Simulation summary

At the rev-vdW-DF2//r2SCAN+rVV10 level, the reaction O-H* + Mn(EtCp)2 → O-Mn(EtCp)* + EtCpH (Mn(EtCp)2 = bis(ethylcyclopentadienyl)manganese) on amorphous SiO2 with 4.1 OH per nm² (1.45 nm² cell) (remark: not checked against measurements; one patch of a glass that a learned potential made; the slab has a lower form) shows a by-product desorption energy of 1.23 eV.